Relaxed structures from a DFT study of As on Te's site in Mg3CdTe4 (P-43m)

They can include metastable forms and reference structures, such as a clean host or a free molecule. Learned potentials proposed many of the starting structures, and made any amorphous part.

A periodic cell (AsCd6Mg18Te23, charge -1), relaxed in r2SCAN+rVV10 with forces of up to 0.11 eV/Å left:
48
Lattice="6.4584 -6.4584 6.4584 6.4584 -6.4584 -6.4584 6.4584 12.9167 0" pbc="T T T"
Cd 6.654 -6.28 -6.275
Te 11.256 -1.663 -4.852
Te 11.309 4.849 -4.86
As 8.134 -4.784 -4.783
Te 8.084 1.624 -4.835
Mg 9.549 -6.339 -3.362
Mg 6.586 -3.36 -3.366
Mg 12.883 -3.236 -3.23
Mg 9.68 -0.029 -3.237
Mg 6.45 3.215 -3.224
Mg 12.91 3.256 -3.237
Mg 9.725 6.456 -3.234
Te 8.118 -8.089 -1.655
Te 11.259 -4.851 -1.651
Te 4.842 -4.795 -1.654
Te 8.069 -1.653 -1.653
Te 14.551 -1.645 -1.647
Te 11.277 1.629 -1.646
Te 4.799 1.654 -1.622
Te 8.096 4.827 -1.644
Mg 9.72 -9.685 -0.023
Cd 6.47 -6.452 -0.035
Cd 12.896 -6.49 -0.022
Mg 3.239 -3.205 -0.02
Mg 9.681 -3.236 -0.025
Mg 16.156 -3.222 0.011
Cd 6.428 -0.023 -0.017
Cd 12.925 0.002 -0.004
Mg 9.684 3.226 -0.001
Cd 6.448 6.447 0.012
Mg 3.088 3.086 0.115
Te 8.095 -4.824 1.64
Te 11.281 -1.639 1.627
Te 8.078 1.629 1.628
Te 14.565 1.64 1.633
Te 11.285 4.829 1.623
Te 8.098 8.099 1.631
Te 11.295 -8.116 1.657
Te 4.8 -1.621 1.659
Mg 9.694 -6.479 3.24
Mg 6.439 -3.227 3.241
Mg 9.673 -0.012 3.23
Mg 12.932 3.247 3.235
Mg 9.704 6.476 3.239
Te 8.114 -1.661 4.833
Te 11.28 1.633 4.814
Te 14.523 4.85 4.847
Te 4.861 -4.861 4.852

A periodic cell (AsCd6Mg18Te23, charge +1), relaxed in r2SCAN+rVV10:
48
Lattice="6.4584 -6.4584 6.4584 6.4584 -6.4584 -6.4584 6.4584 12.9167 0" pbc="T T T"
Te 11.233 4.805 -4.758
Te 8.121 1.56 -4.712
As 8.343 -4.229 -4.235
Mg 6.033 -3.446 -3.451
Mg 9.845 -0.125 -3.339
Mg 12.898 3.194 -3.196
Mg 9.6 6.479 -3.236
Mg 9.614 -6.217 -3.107
Te 8.365 -2.304 -2.293
Te 11.246 -11.164 -1.655
Te 8.029 -8.023 -1.681
Te 8.091 4.778 -1.689
Te 11.54 -4.914 -1.597
Te 14.644 -1.616 -1.583
Te 11.264 1.566 -1.634
Te 4.695 1.701 -1.6
Te 11.134 8.061 -1.558
Mg 9.805 -3.391 -0.107
Cd 6.579 6.534 -0.105
Mg 3.19 -3.158 0.045
Cd 12.917 -0.038 -0.003
Mg 9.71 3.235 -0.049
Mg 16.031 3.308 -0.028
Cd 12.874 6.457 0.002
Cd 13.043 -6.563 0.087
Mg 16.114 -3.307 0.063
Mg 3.217 3.307 0.246
Cd 6.081 0.373 0.366
Te 11.135 -8.007 1.6
Te 8.033 -4.746 1.567
Te 11.256 -1.697 1.572
Te 8.203 1.595 1.633
Te 14.517 1.651 1.604
Te 5.102 4.847 1.569
Te 11.248 4.835 1.638
Te 8.093 8.142 1.641
Te 4.696 -1.562 1.749
Mg 9.584 -6.359 3.205
Mg 12.877 -3.258 3.225
Mg 6.491 -3.14 3.224
Mg 12.888 3.226 3.201
Mg 9.675 6.5 3.213
Mg 9.744 -0.083 3.258
Mg 6.6 3.24 3.265
Te 8.075 -8.06 4.808
Te 11.276 1.644 4.819
Te 8.169 -1.694 4.876
Cd 12.505 6.165 6.144

A periodic cell (AsCd6Mg18Te23, charge +3), relaxed in r2SCAN+rVV10:
48
Lattice="6.4584 -6.4584 6.4584 6.4584 -6.4584 -6.4584 6.4584 12.9167 0" pbc="T T T"
Te 11.268 4.852 -4.744
Te 8.244 1.538 -4.631
As 9.289 -3.761 -4.248
Mg 9.939 -0.101 -3.25
Mg 9.588 6.488 -3.274
Mg 12.908 3.282 -3.162
Mg 9.947 -6.215 -3.049
Mg 5.741 -2.965 -2.862
Te 8.351 -2.295 -2.235
Te 8.102 -7.886 -1.763
Te 11.194 -11.162 -1.691
Te 4.715 1.612 -1.708
Te 8.085 4.744 -1.688
Te 14.701 -1.625 -1.554
Te 11.351 1.581 -1.611
Te 11.054 7.998 -1.454
Te 11.623 -4.9 -1.358
Mg 3.161 3.427 -0.326
Cd 6.707 6.692 -0.343
Mg 9.757 3.241 -0.066
Mg 15.984 3.307 -0.087
Mg 9.81 -3.385 0.012
Cd 12.983 -0.04 0.009
Cd 12.917 6.434 0.018
Mg 16.152 -3.27 0.133
Mg 9.484 9.681 0.119
Cd 13.12 -6.581 0.29
Cd 6.08 0.416 0.363
Te 11.117 -8.046 1.585
Te 7.996 -4.731 1.585
Te 11.324 -1.694 1.578
Te 4.678 -1.573 1.636
Te 8.239 1.577 1.561
Te 14.521 1.68 1.604
Te 11.278 4.818 1.615
Te 7.956 8.026 1.725
Te 4.923 4.351 1.763
Mg 9.496 -6.411 3.153
Mg 12.904 -3.291 3.192
Mg 6.388 -3.162 3.17
Mg 9.781 -0.077 3.159
Mg 12.863 3.202 3.196
Mg 9.702 6.445 3.189
Mg 6.799 3.026 3.452
Te 7.984 -1.51 4.696
Te 11.199 1.64 4.819
Te 14.502 4.813 4.81
Cd 12.443 6.141 6.057

A periodic cell (AsCd6Mg18Te23, atomic moments summing to 0.5 μB), relaxed in r2SCAN+rVV10 with forces of up to 0.10 eV/Å left:
48
Lattice="6.4584 -6.4584 6.4584 6.4584 -6.4584 -6.4584 6.4584 12.9167 0" pbc="T T T"
Cd 6.546 -6.403 -6.201
As 8.142 -4.729 -4.851
Te 11.307 -1.614 -4.81
Te 11.263 4.798 -4.801
Mg 9.567 -6.458 -3.475
Mg 6.446 -3.331 -3.454
Mg 9.644 -0.019 -3.254
Mg 12.899 3.181 -3.222
Mg 9.66 6.448 -3.226
Te 11.189 -4.873 -1.752
Te 8.087 -8.082 -1.711
Te 4.84 -4.828 -1.696
Te 8.043 -1.718 -1.738
Te 14.552 -1.646 -1.64
Te 11.244 1.608 -1.636
Te 4.811 1.66 -1.608
Te 8.089 4.799 -1.633
Te 11.364 -11.274 -1.532
Te 1.641 -1.576 -1.539
Cd 12.87 -6.456 -0.081
Mg 9.66 -3.259 -0.063
Cd 6.461 -0.048 -0.066
Mg 9.665 -9.652 -0.025
Mg 3.262 -3.262 -0.019
Mg 16.143 -3.245 -0.012
Cd 12.916 0.001 -0.001
Mg 9.688 3.221 0.025
Cd 12.917 6.448 -0.04
Cd 6.497 6.457 0.022
Mg 3.205 3.199 0.113
Te 11.232 -8.045 1.61
Te 8.085 -4.835 1.617
Te 14.505 -4.835 1.596
Te 4.858 -1.68 1.614
Te 11.263 -1.665 1.59
Te 8.082 1.59 1.616
Te 14.542 1.661 1.637
Te 11.299 4.832 1.645
Te 8.146 8.08 1.667
Mg 12.897 -3.233 3.216
Mg 9.715 -0.007 3.218
Mg 6.453 3.203 3.218
Mg 9.676 -6.429 3.26
Mg 6.494 -3.231 3.253
Mg 12.941 3.273 3.276
Mg 9.753 6.464 3.298
Te 8.132 -1.639 4.844
Te 11.312 1.629 4.83

A periodic cell (AsCd6Mg18Te23, charge +2, atomic moments summing to 0.5 μB), relaxed in r2SCAN+rVV10:
48
Lattice="6.4584 -6.4584 6.4584 6.4584 -6.4584 -6.4584 6.4584 12.9167 0" pbc="T T T"
Te 11.257 4.808 -4.764
Te 8.139 1.582 -4.689
As 8.655 -4.05 -4.075
Mg 6.078 -3.222 -3.304
Mg 9.906 -0.022 -3.331
Mg 6.447 3.22 -3.196
Mg 12.936 3.206 -3.226
Mg 9.638 6.492 -3.248
Mg 9.707 -6.281 -2.993
Te 8.45 -2.231 -2.168
Te 11.239 -11.176 -1.665
Te 8.037 -8.025 -1.661
Te 8.13 4.797 -1.682
Te 11.58 -4.863 -1.557
Te 14.672 -1.626 -1.59
Te 11.334 1.591 -1.617
Te 4.687 1.703 -1.601
Te 11.219 8.067 -1.591
Mg 9.739 3.243 -0.059
Cd 6.55 6.485 -0.12
Mg 9.872 -3.414 0.032
Cd 12.966 -0.054 -0.006
Mg 16.039 3.277 -0.022
Cd 12.88 6.433 0.034
Mg 9.632 9.709 0.011
Cd 13.069 -6.524 0.121
Mg 16.133 -3.298 0.073
Mg 3.208 3.423 0.07
Cd 6.048 0.385 0.393
Te 11.155 -7.992 1.579
Te 8.03 -4.762 1.591
Te 11.305 -1.668 1.613
Te 8.211 1.58 1.586
Te 14.533 1.64 1.61
Te 5.069 4.796 1.607
Te 8.075 8.098 1.613
Te 4.652 -1.568 1.726
Te 11.254 4.822 1.65
Mg 9.574 -6.377 3.219
Mg 6.443 -3.155 3.193
Mg 9.748 -0.055 3.241
Mg 12.878 3.184 3.193
Mg 9.674 6.497 3.198
Mg 6.672 3.213 3.261
Te 8.093 -1.635 4.809
Te 11.267 1.628 4.836
Te 14.537 4.811 4.777
Cd 12.47 6.094 6.057

A periodic cell (AsCd6Mg18Te23, charge +5), relaxed in r2SCAN+rVV10 with forces of up to 0.24 eV/Å left:
48
Lattice="6.4584 -6.4584 6.4584 6.4584 -6.4584 -6.4584 6.4584 12.9167 0" pbc="T T T"
Te 11.25 4.814 -4.776
Te 11.171 -1.735 -4.7
As 9.488 -3.49 -3.562
Mg 12.869 3.206 -3.255
Mg 9.586 6.412 -3.273
Mg 9.673 0.295 -3.244
Mg 10.107 -7.046 -2.842
Mg 5.797 -2.91 -2.841
Te 11.206 -4.641 -1.862
Te 8.233 -1.82 -1.887
Te 4.828 1.51 -1.767
Te 8.054 4.708 -1.668
Te 11.249 -11.213 -1.638
Te 14.601 -1.571 -1.578
Te 11.318 1.638 -1.603
Te 14.457 4.786 -1.634
Te 11.135 7.956 -1.559
Te 8.095 11.207 -1.615
Mg 3.691 3.697 -0.649
Cd 6.786 6.75 -0.372
Mg 16.182 -3.184 -0.016
Cd 12.903 -0.013 0.013
Mg 15.947 3.088 -0.019
Mg 9.789 3.308 -0.05
Cd 12.856 6.394 0.019
Mg 9.533 9.546 0.061
Mg 9.694 -3.236 0.168
Cd 13.214 -6.849 0.381
Cd 6.123 0.339 0.353
Te 11.086 -8.104 1.532
Te 8.064 -4.882 1.549
Te 14.509 -4.764 1.534
Te 4.867 -1.791 1.524
Te 8.193 1.644 1.517
Te 11.271 -1.627 1.65
Te 14.459 1.585 1.681
Te 11.279 4.813 1.681
Te 8.007 7.995 1.727
Mg 9.51 -6.493 3.19
Mg 6.487 -3.374 3.168
Mg 12.892 -3.251 3.156
Mg 9.682 0.028 3.164
Mg 12.869 3.193 3.231
Mg 6.809 3.293 3.181
Mg 9.725 6.448 3.236
Te 7.985 -1.586 4.692
Te 11.2 1.603 4.828
Cd 12.533 6.111 6.103

A periodic cell (AsCd6Mg18Te23, charge +4, atomic moments summing to 0.5 μB), relaxed in r2SCAN+rVV10 with forces of up to 0.19 eV/Å left:
48
Lattice="6.4584 -6.4584 6.4584 6.4584 -6.4584 -6.4584 6.4584 12.9167 0" pbc="T T T"
Te 8.081 1.656 -4.809
Te 11.254 4.835 -4.77
As 9.737 -3.416 -3.811
Mg 9.793 0.209 -3.275
Mg 9.598 6.442 -3.257
Mg 12.872 3.216 -3.241
Mg 5.922 -2.989 -2.995
Mg 10.11 -6.979 -2.805
Te 8.354 -1.964 -2.064
Te 11.19 -11.174 -1.669
Te 4.777 1.565 -1.692
Te 8.065 4.746 -1.67
Te 11.447 -4.878 -1.647
Te 14.609 -1.562 -1.555
Te 11.308 1.661 -1.579
Te 14.436 4.827 -1.624
Te 11.154 8.018 -1.576
Cd 6.685 6.749 -0.41
Mg 3.461 3.485 -0.261
Mg 9.782 -3.361 0.035
Cd 12.884 -0.018 0.032
Mg 15.946 3.161 0.015
Mg 9.724 3.286 -0.017
Cd 12.847 6.45 0.043
Mg 9.531 9.613 0.023
Mg 16.132 -3.202 0.052
Cd 13.043 -6.569 0.165
Cd 6.11 0.348 0.373
Te 11.127 -8.064 1.533
Te 8.074 -4.838 1.562
Te 4.844 -1.775 1.559
Te 11.255 -1.684 1.603
Te 8.199 1.592 1.588
Te 14.456 1.604 1.686
Te 5.012 4.853 1.7
Te 11.237 4.851 1.66
Te 7.978 8.037 1.659
Mg 9.544 -6.477 3.188
Mg 6.509 -3.322 3.2
Mg 12.872 -3.239 3.2
Mg 9.689 -0.092 3.207
Mg 12.836 3.224 3.205
Mg 9.658 6.481 3.209
Mg 6.775 3.188 3.313
Te 8.031 -1.651 4.807
Te 11.142 1.659 4.784
Te 14.51 4.794 4.819
Cd 12.457 6.13 6.059

A periodic cell (AsCd6Mg18Te23, charge +3), relaxed in r2SCAN+rVV10:
48
Lattice="6.4584 -6.4584 6.4584 6.4584 -6.4584 -6.4584 6.4584 12.9167 0" pbc="T T T"
Te 11.248 -1.673 -4.812
Te 7.89 1.561 -4.674
Te 11.035 4.692 -4.653
Mg 10.081 -6.584 -3.523
Mg 9.736 0.054 -3.251
Mg 12.917 3.241 -3.182
Mg 9.531 6.531 -3.218
Mg 6.108 -2.899 -2.836
Te 8.149 -7.888 -1.902
Te 11.274 -4.86 -1.729
Te 8.282 -1.76 -1.717
Te 17.583 1.708 -1.651
Te 14.526 -1.651 -1.637
Te 11.292 1.646 -1.61
Te 8.031 4.874 -1.592
Te 11.186 8.062 -1.601
Te 4.971 1.363 -1.28
Te 1.891 -0.953 -0.894
Cd 18.604 -0.303 -0.163
Mg 3.23 3.567 -0.227
Cd 6.553 -6.443 -0.088
Mg 9.708 3.302 -0.055
Mg 15.951 3.37 -0.103
Cd 12.796 -6.436 0.022
Mg 9.761 -3.338 0.016
Cd 12.883 -0.056 -0.018
Mg 15.898 -3.301 0.098
Cd 6.421 6.449 0.054
Mg 3.292 -3.276 0.182
Cd 6.905 -0.276 0.202
As 2.932 1.047 0.474
Te 11.205 -8.156 1.615
Te 8.203 -4.94 1.648
Te 5.181 -1.943 1.642
Te 8.2 1.71 1.642
Te 14.492 1.696 1.577
Te 11.278 4.957 1.576
Te 8.01 8.12 1.642
Te 11.211 -1.629 1.665
Mg 12.418 2.87 2.862
Mg 6.475 3.206 3.216
Mg 9.582 6.469 3.196
Mg 9.789 -6.445 3.256
Mg 12.89 -3.076 3.258
Mg 9.693 0.066 3.267
Mg 6.643 -3.475 3.358
Te 7.974 -1.508 4.752
Te 11.209 1.672 4.974

A periodic cell (AsCd6Mg18Te23, charge +2, atomic moments summing to 0.5 μB), relaxed in r2SCAN+rVV10:
48
Lattice="6.4584 -6.4584 6.4584 6.4584 -6.4584 -6.4584 6.4584 12.9167 0" pbc="T T T"
Te 11.244 -1.538 -4.761
Te 11.369 4.913 -4.839
Mg 9.861 -6.546 -3.386
Mg 9.718 6.505 -3.272
Mg 12.899 -3.161 -3.206
Mg 9.705 0.164 -3.206
Mg 12.956 3.3 -3.228
Mg 6.113 -2.825 -2.86
Te 8.176 -8.014 -1.707
Te 11.182 -4.748 -1.731
Te 4.898 -4.894 -1.628
Te 14.524 -1.609 -1.598
Te 8.124 -1.51 -1.618
Te 17.711 1.604 -1.57
Te 11.298 1.749 -1.63
Te 8.114 4.933 -1.59
Te 8.078 11.061 -1.649
Te 4.238 1.27 -0.943
Cd 12.816 -6.278 -0.054
Mg 9.66 -9.651 -0.008
Cd 6.556 -6.508 0.031
Mg 9.653 -3.218 -0.007
Mg 16.183 -3.138 0.012
Cd 12.89 0.07 -0.035
Mg 9.694 3.282 0.005
Cd 6.403 6.535 0.006
Mg 9.694 9.523 0.029
Mg 3.034 3.631 0.078
Cd 6.517 -0.125 0.251
As 2.359 1.083 0.889
Te 11.269 -7.988 1.608
Te 14.527 -4.763 1.612
Te 11.18 -1.543 1.607
Te 8.058 1.73 1.636
Te 14.549 1.655 1.619
Te 11.283 4.867 1.633
Te 8.142 -4.83 1.659
Te 4.912 -1.911 1.67
Te 8.054 8.061 1.686
Mg 13.207 -2.775 2.903
Mg 9.622 0.094 3.235
Mg 12.815 3.159 3.172
Mg 9.529 -6.56 3.252
Mg 6.504 -3.379 3.333
Mg 9.671 6.444 3.255
Te 7.947 -1.503 4.781
Te 11.217 1.654 4.841
Cd 6.528 -6.477 6.325

A periodic cell (AsCd6Mg18Te23, charge +1), relaxed in r2SCAN+rVV10 with forces of up to 0.10 eV/Å left:
48
Lattice="6.4584 -6.4584 6.4584 6.4584 -6.4584 -6.4584 6.4584 12.9167 0" pbc="T T T"
As 7.795 -4.163 -5.449
Te 8.155 1.584 -4.853
Te 11.348 4.939 -4.866
Mg 6.421 -3.112 -3.469
Mg 12.899 3.249 -3.31
Mg 9.732 6.507 -3.251
Mg 9.751 -0.026 -3.245
Mg 6.576 3.197 -3.245
Mg 9.965 -6.728 -2.994
Te 4.881 -4.717 -1.736
Te 8.162 -1.739 -1.747
Te 4.973 1.55 -1.688
Te 11.317 1.633 -1.665
Te 17.46 1.602 -1.677
Te 8.171 4.82 -1.673
Te 14.443 4.895 -1.666
Te 11.355 -4.85 -1.598
Te 14.575 -1.658 -1.587
Te 8.008 11.36 -1.522
Mg 3.252 -3.195 -0.061
Cd 6.604 -0.111 -0.089
Cd 12.883 -12.634 -0.026
Cd 6.386 -6.35 -0.001
Mg 9.652 -3.289 -0.008
Cd 12.925 0.006 -0.007
Mg 9.728 3.216 -0.026
Mg 15.991 3.254 -0.007
Cd 6.577 6.45 -0.04
Mg 16.198 -3.177 0.05
Cd 12.818 -6.531 0.19
Mg 3.693 2.984 0.233
Te 11.331 -1.743 1.598
Te 4.916 -1.649 1.602
Te 8.118 1.584 1.612
Te 11.292 4.826 1.604
Te 8.125 8.137 1.587
Te 10.994 -8.017 1.698
Te 8.027 -4.767 1.673
Te 14.487 1.643 1.681
Te 5.013 4.853 1.696
Mg 10.057 0.228 2.968
Mg 9.588 6.38 3.139
Mg 9.539 -6.377 3.348
Mg 6.313 -3.361 3.332
Mg 6.559 3.196 3.284
Mg 12.928 3.305 3.275
Te 11.328 1.655 4.886
Te 7.796 -2.294 5.516

A periodic cell (AsCd6Mg18Te23, charge +3), relaxed in r2SCAN+rVV10 with forces of up to 0.11 eV/Å left:
48
Lattice="6.4584 -6.4584 6.4584 6.4584 -6.4584 -6.4584 6.4584 12.9167 0" pbc="T T T"
Te 11.265 4.853 -4.719
Te 8.239 1.544 -4.618
As 9.385 -3.749 -4.3
Mg 9.581 6.503 -3.259
Mg 9.955 -0.069 -3.24
Mg 12.936 3.289 -3.158
Mg 10.008 -6.213 -3.054
Mg 5.786 -3.013 -2.891
Te 8.397 -2.32 -2.29
Te 8.126 -7.859 -1.773
Te 11.199 -11.155 -1.686
Te 4.716 1.629 -1.7
Te 8.082 4.746 -1.692
Te 11.368 1.601 -1.598
Te 14.727 -1.604 -1.522
Te 11.653 -4.873 -1.352
Te 11.073 7.992 -1.446
Mg 3.166 3.466 -0.351
Cd 6.625 6.599 -0.289
Mg 9.75 3.245 -0.069
Mg 15.986 3.323 -0.089
Mg 9.813 -3.381 0.005
Cd 12.984 -0.034 0.027
Cd 12.926 6.416 0.032
Mg 9.463 9.656 0.102
Mg 16.161 -3.273 0.15
Cd 13.111 -6.574 0.306
Cd 6.056 0.423 0.38
Te 11.125 -8.051 1.603
Te 8.013 -4.74 1.585
Te 11.305 -1.679 1.584
Te 4.677 -1.597 1.622
Te 8.222 1.594 1.56
Te 14.526 1.696 1.609
Te 11.274 4.808 1.626
Te 7.935 8.002 1.715
Te 4.986 4.429 1.76
Mg 9.501 -6.418 3.178
Mg 12.899 -3.277 3.188
Mg 6.395 -3.173 3.16
Mg 9.757 -0.056 3.162
Mg 12.855 3.188 3.215
Mg 9.706 6.457 3.192
Mg 6.828 3.07 3.462
Te 7.959 -1.492 4.691
Te 11.19 1.626 4.838
Te 14.483 4.814 4.821
Cd 12.423 6.14 6.075

A periodic cell (AsCd6Mg18Te23, charge +4, atomic moments summing to 0.5 μB), relaxed in r2SCAN+rVV10 with forces of up to 0.14 eV/Å left:
48
Lattice="6.4584 -6.4584 6.4584 6.4584 -6.4584 -6.4584 6.4584 12.9167 0" pbc="T T T"
Te 11.318 -1.62 -4.786
Te 11.228 4.803 -4.788
As 9.683 -3.319 -3.358
Mg 9.679 0.21 -3.255
Mg 12.885 3.209 -3.271
Mg 9.587 6.433 -3.273
Mg 10.016 -6.848 -2.927
Mg 5.98 -2.942 -2.927
Te 8.14 -1.667 -1.719
Te 4.807 1.52 -1.727
Te 17.676 1.684 -1.665
Te 8.066 4.733 -1.666
Te 14.47 4.814 -1.658
Te 11.351 -4.776 -1.647
Te 14.578 -1.595 -1.62
Te 11.303 1.644 -1.634
Te 11.194 7.991 -1.618
Mg 3.542 3.495 -0.369
Cd 6.673 6.67 -0.294
Mg 16.127 -3.209 -0.009
Cd 12.887 -0.022 -0.026
Mg 15.975 3.133 -0.027
Mg 9.744 3.26 -0.036
Cd 12.848 6.396 0.009
Mg 9.591 9.586 0.001
Mg 9.683 -3.247 0.129
Cd 13.098 -6.697 0.212
Cd 6.283 0.176 0.19
Te 11.133 -8.11 1.54
Te 8.044 -4.872 1.56
Te 14.497 -4.783 1.585
Te 4.832 -1.737 1.554
Te 11.272 -1.635 1.625
Te 8.177 1.597 1.561
Te 14.463 1.585 1.637
Te 11.259 4.806 1.656
Te 8.034 8.048 1.66
Mg 9.546 -6.488 3.171
Mg 6.455 -3.341 3.169
Mg 12.866 -3.237 3.192
Mg 9.686 -0.035 3.204
Mg 6.714 3.224 3.203
Mg 12.864 3.179 3.204
Mg 9.678 6.45 3.194
Te 8.028 -1.671 4.751
Te 11.189 1.622 4.815
Te 14.543 4.756 4.804
Cd 12.489 6.073 6.06

A periodic cell (AsCd12Mg36Te47, charge -1), relaxed in r2SCAN+rVV10:
96
Lattice="6.4584 12.9167 6.4584 6.4584 6.4584 -12.9167 -6.4584 12.9167 -6.4584" pbc="T T T"
As 1.679 21.05 -17.693
Mg 3.088 19.49 -16.282
Te 1.646 17.742 -14.574
Cd -0.012 19.364 -12.952
Mg 3.265 9.665 -12.929
Mg 3.21 16.15 -12.937
Mg 3.218 22.591 -12.947
Te 4.835 11.256 -11.269
Te 1.634 14.547 -11.28
Te -1.636 17.738 -11.287
Te 4.814 17.734 -11.289
Te 1.625 20.997 -11.289
Te 4.817 24.18 -11.291
Mg 6.581 9.548 -9.825
Mg 3.264 6.441 -9.704
Mg 3.238 12.889 -9.706
Mg -0.024 16.125 -9.68
Mg 6.452 16.139 -9.7
Mg 3.213 19.36 -9.693
Mg 6.458 22.592 -9.691
Mg 3.228 25.827 -9.698
Mg 6.445 29.089 -9.707
Te 4.831 8.108 -8.118
Te 1.629 11.279 -8.093
Te 8.066 11.259 -8.113
Te 4.819 14.542 -8.106
Te -1.663 14.564 -8.089
Te 1.622 17.73 -8.094
Te 8.084 17.73 -8.099
Te 4.81 20.999 -8.097
Te 1.627 24.19 -8.102
Te 8.094 24.182 -8.089
Te 4.824 27.464 -8.105
Mg 3.237 9.667 -6.48
Cd -0.037 12.905 -6.47
Cd 6.47 12.892 -6.486
Mg 3.222 16.129 -6.469
Mg 9.707 16.159 -6.454
Cd 6.464 19.374 -6.458
Mg 3.217 22.594 -6.453
Cd 6.458 25.829 -6.461
Mg 3.23 29.059 -6.464
Cd -0.031 19.348 -6.447
Cd -6.257 13.111 -6.258
Mg -3.372 16 -6.338
Te -1.657 17.714 -4.855
Te 11.308 17.762 -4.87
Te 1.635 8.089 -4.823
Te -1.66 11.287 -4.811
Te 4.822 11.272 -4.835
Te 1.627 14.538 -4.832
Te 8.091 14.543 -4.84
Te 4.815 17.733 -4.831
Te 1.615 20.999 -4.824
Te 8.096 21.008 -4.82
Te 4.815 24.196 -4.827
Mg 3.209 6.431 -3.22
Mg -0.023 9.693 -3.248
Mg 6.446 9.67 -3.236
Mg 3.223 12.902 -3.244
Mg -0.034 16.132 -3.242
Mg 6.463 16.139 -3.24
Mg -3.236 19.34 -3.24
Mg 3.218 19.369 -3.23
Mg 0.005 22.619 -3.21
Mg 6.452 22.6 -3.229
Mg 3.212 25.814 -3.199
Te -1.66 14.523 -1.658
Te -1.651 21 -1.652
Te 1.646 4.796 -1.626
Te -1.639 8.087 -1.639
Te 4.81 8.084 -1.639
Te 1.627 11.275 -1.644
Te 4.819 14.541 -1.648
Te 1.624 17.721 -1.643
Te 8.093 17.74 -1.644
Te 4.811 21.006 -1.635
Te 1.589 24.221 -1.609
Cd -0.009 6.425 -0.01
Mg 3.218 9.681 -0.005
Cd -0.026 12.926 -0.026
Cd 6.459 12.915 0.003
Mg 3.225 16.134 -0.001
Cd -0.008 19.372 -0.009
Cd 6.456 19.372 -0.002
Mg 3.21 22.631 -0.012
Te 1.629 8.082 1.629
Te 4.818 11.273 1.626
Te 1.633 14.532 1.633
Te 8.096 14.549 1.636
Te 4.826 17.726 1.633
Te 1.632 21.002 1.632
Mg 3.247 12.919 3.247
Mg 3.227 19.364 3.227
Mg 6.444 16.124 3.261
Te 4.849 14.5 4.847

A periodic cell (AsCd12Mg36Te47, charge +1), relaxed in r2SCAN+rVV10:
96
Lattice="6.4584 12.9167 6.4584 6.4584 6.4584 -12.9167 -6.4584 12.9167 -6.4584" pbc="T T T"
As 1.913 21.593 -17.142
Mg 0.082 16.114 -16.106
Mg 3.222 19.585 -16.057
Te 1.921 23.526 -15.213
Te 1.674 17.778 -14.56
Te 4.794 14.555 -14.543
Mg 3.368 22.42 -13.034
Cd 0.01 12.937 -12.913
Mg 3.229 16.162 -12.898
Cd -0.002 19.332 -12.911
Te 4.702 11.344 -11.366
Te 4.808 24.152 -11.385
Te 1.589 14.6 -11.265
Te -1.662 17.739 -11.269
Te 4.915 17.688 -11.287
Te 1.693 20.975 -11.348
Mg 6.047 9.441 -9.936
Mg 3.301 19.346 -9.752
Mg 6.443 22.577 -9.754
Mg 0.004 9.685 -9.668
Mg -3.191 12.948 -9.655
Mg 3.139 12.912 -9.7
Mg 6.583 16.126 -9.713
Mg 0.121 22.557 -9.694
Mg 3.297 25.754 -9.693
Mg -0.075 16.142 -9.631
Te 4.85 14.54 -8.189
Te 1.714 17.708 -8.178
Te 1.598 11.297 -8.061
Te 8.157 17.733 -8.079
Te 4.845 20.992 -8.12
Te 1.694 24.174 -8.083
Te 8.029 24.199 -8.143
Te 4.829 27.462 -8.119
Te 4.704 7.999 -8.042
Te -1.718 14.595 -7.975
Cd 12.616 19.062 -6.714
Mg 3.147 9.66 -6.454
Mg 3.259 16.136 -6.502
Mg 9.722 16.084 -6.494
Cd 0.203 19.431 -6.549
Cd 6.464 19.358 -6.483
Mg 9.583 22.621 -6.49
Mg 3.245 29.039 -6.455
Cd 0.01 6.454 -6.415
Mg -3.181 9.673 -6.387
Cd -0.034 12.938 -6.418
Mg 3.317 22.613 -6.448
Cd 6.133 13.175 -6.19
Mg -3.219 16.227 -6.214
Te 1.742 14.495 -4.852
Te -1.328 17.766 -4.896
Te 1.599 8.103 -4.76
Te 4.856 11.166 -4.826
Te -1.708 11.376 -4.762
Te 8.151 14.49 -4.831
Te 4.872 17.689 -4.848
Te 11.263 17.676 -4.752
Te 1.756 21.016 -4.808
Te 8.073 20.993 -4.825
Te 4.858 24.228 -4.791
Mg -3.07 19.249 -3.385
Mg 0.11 3.247 -3.205
Mg 3.235 6.465 -3.194
Mg -0.063 9.728 -3.212
Mg 3.26 12.838 -3.217
Mg 0.163 16.121 -3.227
Mg 6.475 16.094 -3.227
Mg 3.316 19.344 -3.222
Mg 9.587 19.321 -3.21
Mg 0.042 22.525 -3.232
Te 4.916 8.076 -1.663
Te -1.627 20.92 -1.659
Te 1.698 4.813 -1.559
Te 1.722 11.171 -1.633
Te -1.349 14.451 -1.603
Te 4.859 14.481 -1.645
Te 1.752 17.72 -1.606
Te 8.053 17.685 -1.602
Te 4.85 21.012 -1.601
Te 1.683 24.164 -1.618
Cd 0.004 6.47 -0.031
Mg 3.322 9.615 0.015
Cd 6.501 12.875 0.009
Mg 3.321 16.105 0.02
Cd 0.063 19.333 -0.019
Cd 0.188 12.808 0.061
Te 1.706 8.016 1.63
Te 8.119 14.524 1.642
Te 1.656 20.975 1.64
Te 4.88 11.244 1.661
Te 1.724 14.538 1.671
Te 4.873 17.707 1.683
Mg 3.298 12.902 3.24
Mg 3.248 19.341 3.239
Te 4.851 14.615 4.848
